Calculations on Sn substituting for Se in wurtzite ZnSe in P63mc (1 in 18) with DFT (PBEsol) (remark: doubtful) yield a total spin moment per cell of 0.205 μ_B and a largest on-site spin moment of 0.034 μ_B.
With DFT (r2SCAN), we obtain for Si-site vanadium (site 2 of 2) in coesite (SiO2) in C2/c, monoclinic (1 in 8) a total spin moment per cell of 1 μ_B and a largest on-site spin moment of 0.790 μ_B.
Calculations on a neutral Sb vacancy in K2AuSb in Cmcm (32-atom cell) with N12 (remark: doubtful) yield a total spin moment per cell of 0.457 μ_B and a largest on-site spin moment of 0.020 μ_B.
With optB88-vdW, we obtain for a neutral Al-on-Sb antisite (Al_Sb) in AlIn3As3Sb in Pmm2, orthorhombic (32-atom cell) (remark: doubtful: the moment doesn't fit the electron count, so bands are partly filled on this k-mesh) a total spin moment per cell of 0.903 μ_B and a largest on-site spin moment of 0.220 μ_B.
With DFT (r2SCAN), we obtain for a neutral Pd vacancy defect (Vac_Pd) in PdRb2SSe in Imm2, orthorhombic (35-atom cell) (remark: doubtful: the run may have ended in a false, metastable or unconverged electronic or spin state) a total spin moment per cell of 2 μ_B.
With DFT (PBEsol), we obtain for a neutral As-on-Ga antisite (As_Ga) (site 2 of 3) in Ga3In3P5As in Pm, monoclinic (24-atom cell) a total spin moment per cell of 0.079 μ_B and a largest on-site spin moment of 0.014 μ_B.
With r2SCAN+rVV10, we obtain for O-site F (F_O) in PbNiSr3O6 in R-3c, rhombohedral (1 in 24) a total spin moment per cell of 9 μ_B and a largest on-site spin moment of 1.636 μ_B.
Calculations on a neutral Ta vacancy defect (Va_Ta) in Fe4VTa in F-43m, cubic (24-atom cell) with PBEsol+SOC (remark: doubtful: the result may owe much to the strain of another method's geometry) yield a total spin moment per cell of 20.89 μ_B and a largest on-site spin moment of 1.776 μ_B.
Calculations on Ge-site Rh (Rh_Ge) in alpha-quartz GeO2 (16.7% Rh) with DFT (PBEsol) yield a total spin moment per cell of 1 μ_B and a largest on-site spin moment of 0.501 μ_B.
With DFT (r2SCAN), we obtain for Zn-site Ta (Ta_Zn) in ZnCu2SiS4 in Pmn2_1, orthorhombic (1 in 4) a total spin moment per cell of 1 μ_B and a largest on-site spin moment of 0.544 μ_B.
Calculations on a neutral Au vacancy defect (Vac_Au) in CoAuNa4O5 in Cmcm, orthorhombic (44-atom cell) with r2SCAN+rVV10 yield a total spin moment per cell of 17 μ_B and a largest on-site spin moment of 2.796 μ_B.
Calculations on a neutral O vacancy defect (Vac_O) in Mn2TiO6 in P-31m, trigonal (27-atom cell) with r2SCAN+rVV10 (remark: not the ground state) yield a total spin moment per cell of 20 μ_B and a largest on-site spin moment of 3.236 μ_B.
With DFT (PBEsol), we obtain for Mg-site Sb (Sb_Mg) in TiMg6O8 in Fm-3m, cubic (1 in 24) (remark: doubtful) a total spin moment per cell of 1 μ_B.
With DFT (r2SCAN), we obtain for a neutral Ni vacancy in ScPdNi2 in P4/mmm (32-atom cell) (remark: doubtful) a total spin moment per cell of 3.905 μ_B.
With OFR2, we obtain for Ta substituting for Th in Rb2Li2ThO4 in C2/m (25% Ta) (remark: doubtful) a total spin moment per cell of 0.943 μ_B.
Calculations on Mg-site Au (Au_Mg) in wurtzite-derived MgGeN2 (1 in 8) with r2SCAN+rVV10 yield a total spin moment per cell of 1 μ_B and a largest on-site spin moment of 0.312 μ_B.